DFT results

- Mg4Zn3O7 (R3, no. 146), neutral O vacancy (VO) (site 2 of 3), 28-atom supercell, elemental reference states: DFT (PBEsol) formation energy E_f 5.18 eV
- MnIr4Ga3 (I4/mmm, no. 139): AM05 density of states within about 0.4 eV of the Fermi energy 0.330 states/eV per atom, degree of spin polarisation around EF 53.99 %, largest local magnetic moment (spin contribution) 3.568 μB
- YMnCo4 (F-43m, no. 216), neutral antisite Co on the Y sublattice (CoY), 24 atoms/cell: AM05 (remark: doubtful) total magnetic moment per cell 40.37 μB
- CuBi3O6 (P2/m), (110) surface, 9.5 Å film: HSE06 hybrid DFT E_surf 0.39 J m-2
- CdI2-type NiO2: HSEsol computed widest gap in the density of states around EF 2.546 eV, computed HOMO-LUMO energy gap ΔEHL 2.546 eV
- Ti2CrCo(1 1 0) surface (Fm-3m, no. 225), 6.3-Å-thick slab: r2SCAN meta-GGA (remark: doubtful) work function 4.36 eV
- Fr2Te3 (Cmc21), (110) surface, 13.9 Å film: r2SCAN+D4 E_surf 0.20 J m-2
- Al2O3(0 0 1) surface (P2_1/c, no. 14), 7.5-Å-thick slab: HSE12s computed Eg 4.54 eV; vs expt.: bulk Al2O3 (α, R-3c): band gap 8.8 eV (300 K)